Calculated properties

* C (Fd-3m), in biaxial tension in (110), equal strains in the plane, free along its normal: r2SCAN mean in-plane true stress (at 0.8% biaxial strain) 9.81 GPa, mean in-plane true stress (at 2% biaxial strain) 23.4 GPa, mean in-plane true stress (at 4% biaxial strain) 42.8 GPa, mean in-plane true stress (at 6% biaxial strain) 58.7 GPa, mean in-plane true stress (at 8% biaxial strain) 71.2 GPa, mean in-plane true stress (at 10% biaxial strain) 80.8 GPa